Calculated properties

## rhenium–iridium neutral-atom pair in isolation, lowest state found, head-on (180° c.m. scattering), c.m. energies
scalar-relativistic LDA results
remark: not checked against measurements; lacks spin-orbit coupling, which matters here
apsis of the collision at 1 eV: 1.684 Å
apsis of the collision at 3 eV: 1.648 Å
apsis of the collision at 10 eV: 1.556 Å
apsis of the collision at 30 eV: 1.413 Å
apsis of the collision at 100 eV: 1.205 Å